| formula | symmetry | case | theory | remark | result |
|---|---|---|---|---|---|
| RuAl | Pm3̄m, #221 | hydrogen atoms inserted at random interstitial positions, c = 11.8/100 per lattice site | r2SCAN on PBEsol geometries | - | g(EF), electronic density of states per atom at the Fermi level 0.64 states/(eV atom) |
| polar Pca2₁ phase of ZrO₂ with 3.12 cat.% Co and compensating vacancies on 1.56% of O sites | - | cell and ions relaxed to zero stress, single Zr₃₁CoO₆₃ SQS cell | PBEsol | - | orientationally averaged static dielectric constant, clamped cell 26.3; static k value along the long a-axis at fixed strain 22.5; constant-strain static dielectric constant, b-axis component 28.3; low-frequency dielectric constant along [001], the polar axis, at constant strain 28.2 |
| hydrogen-occupied oxygen vacancy (one H) in a-In-Ga-Zn-O, metal atomic ratio In:Ga:Zn = 2:1:3 | - | - | HSE06 (relaxed in HSE06) | a learned potential made the glass; not checked against measurements; in r2SCAN it would probably ionise first at some sites | standard deviation over sites of the lowest single-hop migration barrier for H moving between metal atoms, charge state +1 0.79 eV; σ_sites of the minimum single-hop barrier for H moving from a metal to a hydroxyl, q = +1 0.33 eV |
| the gas-phase reaction SbH2(OtBu) → SbH2(OH) + Me2C=CH2 | - | - | CCSD(T)//PBE0-D3(BJ) | not checked against measurements | one-step enthalpy of the transition state relative to the reactants at 298 K 238.5 kJ/mol |
| aqueous-phase silicon–nitrogen bond hydrolysis assisted by H₃PO₄ in silicon nitride modeled as the SiF₃-NHSiH₃ cluster | - | 3 additional explicit H₂O, etchant at 1 mol L⁻¹, associative reaction path | DLPNO-CCSD(T)/CBS//B3LYP-D4 plus ωB97M-V/SMD solvation | this method missed its lab check; in ωB97M-V/SMD it lies below a neighboring minimum, so is no barrier from that side | Gibbs free energy change at 25 °C from the separated reactants to transition state 4 (H-transfer step) -14.2 kJ/mol |
| ThSi2-type YSi₂ | - | r²SCAN geometry | PBEsol | - | ⟨vF⟩ 7.62 ×10⁵ m/s |
| Ru in place of one Ti atom 4.5 Å below the Ti(0001) surface | - | - | rev-vdW-DF2 | this method missed its lab check on pure metals; magnetic, but relaxed without spin | formation energy of substitutional Ru on the Ti site (referenced to the elemental solids) -0.58 eV |
| LuNi4B | P6/mmm | (11-20) top surface, current in that plane and perpendicular to [0001], single crystal with fully diffuse surfaces | r2SCAN + a Boltzmann size-effect model | not checked against measurements; its bulk resistivity comes from a calculation that missed its lab check | film resistivity ρ at t = 5 nm, T = 295 K 51.3 μΩ-cm; film resistivity ρ at t = 10 nm, T = 295 K 39.3 μΩ-cm; film resistivity ρ at t = 20 nm, T = 295 K 32.6 μΩ-cm |
| In + I system (two neutral atoms in free space) | - | lowest-energy state found, with respect to the isolated atoms | scalar-relativistic Hartree-Fock | not checked against measurements | pair potential V(r) at r = 0.35 Å 9502.2 eV; pair potential V(r) at r = 0.4 Å 6641.4 eV; pair potential V(r) at r = 0.45 Å 4830.3 eV; pair potential V(r) at r = 0.5 Å 3590.5 eV; pair potential V(r) at r = 0.6 Å 2040.6 eV; pair potential V(r) at r = 0.7 Å 1200.0 eV |
| one Ca atom on a free-standing pristine HfS₂ monolayer with the octahedral 1T structure | - | transition state for permeation through the layer | r2SCAN+rVV10 | the spin state depends on the k-mesh | Hirshfeld magnetic moment of Ca 0.00 Bohr magnetons; total spin magnetic moment 0 Bohr magnetons |
| chlorine-on-oxygen substitutional defect in InGaZnO₄ (amorphous) | - | at the oxygen site bound to gallium at 1.89 and 1.89 Å and to indium at 2.20 Å before defect formation | HISS | a learned potential made the glass; not checked against measurements; one site in one model | Ec − ε(-/+) -0.49 eV |
| (0001) LaF₃ | - | ligand transfer F* + SiCl4 → Cl* + SiFCl3, which hands Cl to a top La atom (originally bonded to 9 F; already with 1 Cl in place of as many F), 1.33 nm² supercell | r2SCAN+rVV10 | - | ZPVE correction to the adsorption energy before reaction 0.02 eV |
| Ru | P6₃/mmc, #194 | at a constant hydrostatic pressure of 4 GPa | RPBE | - | lattice parameter along the a axis 2.722 angstrom; c lattice constant 4.294 angstrom |
| aqueous conversion of [Sr(NH3)(OH)(H2O)5]⁺ (pentagonal bipyramidal, singlet) to [Sr(NH3)(OH)(H2O)6]⁺ (dodecahedral, singlet) | - | water in the balanced reaction taken as liquid | r2SCAN-D4/SMD//B3LYP-D4 with no outer waters | not checked against measurements | standard Gibbs energy change at 25 °C -5.4 kJ/mol |
| appearance of H⁺ from gaseous VH₄ under electron impact (co-products: VH₃ + 2 e⁻) | - | - | PBE0-D3(BJ)//ωB97X-D3(BJ) | not checked against measurements | thermochemical threshold at 0 K 15.20 eV |
| Al + I system (two neutral atoms in free space) | - | lowest electronic state found, unrestricted calculation | scalar-relativistic r2SCAN | - | ⟨S²⟩ at 0.25 Å 0.00; ⟨S²⟩ at 0.3 Å 0.00; ⟨S²⟩ at 0.35 Å 0.00; ⟨S²⟩ at 0.4 Å 2.01; ⟨S²⟩ at 0.45 Å 6.01; ⟨S²⟩ at 0.5 Å 2.10 |
| gas-phase dissociative ionization e⁻ + Mo(MeCp)(CO)2 → Mo(MeCp)(CO)⁺ + CO + 2 e⁻ | - | - | B2GP-PLYP-D3(BJ)//ωB97X-D3(BJ) | not checked against measurements | thermochemical threshold at 0 K 8.54 eV |
| Ru₂Al₃ | I4/mmm, #139 | site-exchange disorder, long-range order parameter S = 0.90, with 1 fully ordered and 0 fully disordered | PBEsol | - | root mean square deviation (RMSD) of atomic positions from the lattice sites 0.11 angstrom; largest principal strain against the perfect crystal at equal volume (in any cell, uncertain by up to 2 points) 1.3 % |
| SiH3(NMe2) adsorbed on Si(100)-(2×1), with one Cl on each dimer atom | - | molecularly adsorbed at 0.85 per nm² | r2SCAN+rVV10 | not checked against measurements | E_ads (negative for stable adsorption) -0.31 eV |
| the gas-phase protolysis SiHCl3 + H2O2 → SiCl3OOH + H2 | - | - | transition-state theory with Eckart tunneling on r2SCAN-D4//ωB97X-D3(BJ) | the same calculation in ωB97M-V missed its lab check on rates | log₁₀ of the rate coefficient in cm³ molecule⁻¹ s⁻¹ at 100 °C in the high-pressure limit -30.0; log₁₀ of the rate coefficient in cm³ molecule⁻¹ s⁻¹ at 200 °C in the high-pressure limit -26.8; log₁₀ of the rate coefficient in cm³ molecule⁻¹ s⁻¹ at 300 °C in the high-pressure limit -24.6; log₁₀ of the rate coefficient in cm³ molecule⁻¹ s⁻¹ at 400 °C in the high-pressure limit -23.0 |
| W-doped Cu(111) (one substitutional dopant, site 4.1 Å below the surface) | - | - | rev-vdW-DF2 | this method missed its lab check on pure metals | formation energy of substitutional W on the Cu site (referenced to the elemental solids) 2.16 eV |
| reaction InFI₂(g) → InFI(g) + I(g) | - | - | B2GP-PLYP-D3(BJ)//ωB97X-D3(BJ) | not checked against measurements | BDE at 0 K 2.58 eV |
| a-HfO₂ with a surface OH coverage of 6.7 per nm² | - | reaction O-[C3H9Si]* + Hf(OtBu)4 → O-Hf(OtBu)3* + [C3H9Si]OtBu (Hf(OtBu)4 = tetrakis(tert-butoxo)hafnium) at a full inhibitor layer of (dimethylamino)trimethylsilane (bound by SiMe3(NMe2) + H* → SiC3H9* + C2H7N; 2.5 per nm²), less one molecule per cell,, surface cell area 1.19 nm² | optB88-vdW//r2SCAN+rVV10 | not checked against measurements; an unconfirmed saddle; one patch of a glass that a learned potential made | transition-state level, with the zero of energy at the separated reactants 0.27 eV |
| an NbOI2-type monolayer of NbOCl2 | - | at +1% biaxial strain, relaxed from a polar start | r2SCAN+rVV10 | not checked against measurements | lattice constant along the metal-oxygen chain axis 3.904 Å; lattice constant along the halogen-bridged axis 6.747 Å; thickness between the outermost atomic planes 3.89 angstrom; metal dimerization (long minus short metal-metal distance across the halogen bridges) 0.853 Å; 2D polarization (in-plane) 173 pC/m; effective charge per metal atom averaged over the polar displacement 9.5 e |
| gaseous SbBr3 | - | name: antimony tribromide | ωB97M-V//ωB97X-D3(BJ) | not checked against measurements | vertical IP 9.94 eV; adiabatic ionization potential 9.71 eV; VEA 0.68 eV; adiabatic electron affinity EA_ad 2.05 eV; anion VDE 3.79 eV |
| GaP | F4̄3m, #216 | interstitial helium at a (110) antiphase domain boundary, with a lateral rigid-body translation from the ideal structure, 0 charge state, with respect to its preferred site in the bulk | HSE06 on r2SCAN geometries (VASP) | not checked against measurements | relative energy of the site adjacent to 3 Ga and 1 P atoms at a distance of 0.9 Å from the middle of the fault 0.029 eV; relative energy of the site adjacent to 4 gallium atoms at a distance of 2.9 Å from the middle of the fault -0.010 eV |
| OH-terminated monoclinic ZrO₂(1̄11) (4.5 bridging OH nm⁻²) | - | band of the O-H stretch of OH bonded to two Zr (the higher in wavenumber of 2 such; one mode per cell) at the reacting site after the step O-H* + HfCl4 → O-HfCl3* + HCl, 1.3 nm² surface cell | PBEsol | such values missed their lab check in r2SCAN+rVV10; the product may have lower forms | vibrational frequency in the harmonic approximation 3651 cm^-1 |
| amorphous Ga-Zn-O with Ga:Zn = 1:1 | - | O atom (bonded to 2 Ga and 1 Zn; 3.14 Å from the defect) at an O vacancy (charge +2; the missing O was bonded to 2 Ga and 2 Zn; nearest metals Ga at 2.5 Å, Zn at 2.6 Å, Zn at 3.0 Å, Ga at 3.1 Å and Zn at 3.1 Å) | r2SCAN | such values missed their lab check; a learned potential made the glass | ¹⁷O quadrupolar coupling constant C_Q 4.78 MHz; quadrupole asymmetry parameter η 0.57 |
| an isolated pair of neutral Rb and Ba atoms | - | lowest electronic state found, relative to the separate atoms | scalar-relativistic Hartree-Fock | not checked against measurements | pair potential V(r) at r = 1.4 Å 74.83 eV; pair potential V(r) at r = 1.5 Å 55.10 eV; pair potential V(r) at r = 1.6 Å 40.95 eV; pair potential V(r) at r = 1.8 Å 23.12 eV; pair potential V(r) at r = 2 Å 13.58 eV; pair potential V(r) at r = 2.2 Å 8.184 eV |
| OH/H₂O-terminated GaN(0001), with OH on 3/4 and H₂O on 1/4 of the topmost Ga atoms | - | reaction O-H* + SiMe3(NMe2) → O-SiMe3* + HNMe2 (SiMe3(NMe2) = (dimethylamino)trimethylsilane), surface cell area 1.05 nm² | r2SCAN+rVV10 | the polar slab has an unscreened field; the slab has a lower form | d_Si-O (new bond, product state) 1.64 angstrom |
| the reaction AlH3(N(CH3)3)* → AlH3* + N(CH3)3* on Co(0001) | - | - | RPBE//rev-vdW-DF2 | this method puts whole depositions too far uphill | ΔE of reaction with adsorbates at infinite separation 1.25 eV |
| Al⁻ + S channel of DEA to gaseous AlS | - | - | CCSD(T)//ωB97X-D3(BJ) | not checked against measurements | thermochemical threshold at 0 K 3.67 eV |